DFT results

| compound | space group | case | method | remark | result |
|---|---|---|---|---|---|
| W3VS7Se | P3m1 | +2% equibiaxial strain in (0001), other strain components zero | PBE+D3(BJ) | - | magnetization M 0.1 μB/atom |
| CdSnZn2O4 | Imm2 | - | PBEsol+D3 | - | V/N 15 Å^3/atom |
| Zr2NCl | P-6m2 | +2.4% equibiaxial strain in (0001), other strain components zero | MS2 | - | density of electronic states g(E) within roughly 0.2 eV on either side of the Fermi level 0.432 states/eV per atom; average vF 3.725 10⁵ m/s |
| NaAuC2N2 | R-3 | +1% isotropic strain within the (0001) plane | r2SCAN+D4 | doubtful | hole effective mass (harmonic mean over directions) 0.418 m0 |
| Ta3SbN4O4 | Cm | - | WC | - | electron effective mass m* 1.56 m0 |
| Zr2VWSe8 | - | atomically thin sheet | PBEsol | not the ground state; doubtful | magnetization M 0.2 μB/atom |
| AlTaO4 | C2/m | +4.5% axial strain in the [010] direction | PBE | - | computed minimum direct band gap 4.202 eV |
| CoNiO2 | R-3m | +1.2% isotropic strain within the (11-20) plane | PBEsol | - | density of electronic states g(E) within roughly 0.2 eV on either side of the Fermi level 0.663 states/eV per atom; average vF 1.341 10⁵ m/s; degree of spin polarisation around EF -97.62 %; largest local magnetic moment (spin contribution) 2.368 μB |
| HfTiSi4 | Amm2 | - | SevenNet-0 (machine-learned potential) | - | G_Hill 45.16 GPa; isotropic Young's modulus in the Voigt–Reuss–Hill (VRH) scheme 121.5 GPa |
| WMoTe4 | P21/m | +4.5% axial strain in the [100] direction | PBE+D3(BJ) | - | longest center-to-vertex distance in the Mo coordination polyhedron 2.972 Å; mean transverse normal strain -1.384 % |
| In3AsSb2 | Imm2 | +1.5% axial strain in the [100] direction | PBE | - | V/N 34 Å^3/atom |
| Sn2SSe | Pmm2 | -1% isotropic strain within the (001) plane | PBE | - | E(ε) − E(0) 1.763 meV atom⁻¹; ⟨σ∥⟩ (tension positive) -1.002 GPa |